formula & symmetry & theory & formation energy [eV/atom] \\
\hline
VCuIn & P4/nmm, tetragonal & PBEsol & 0.02 \\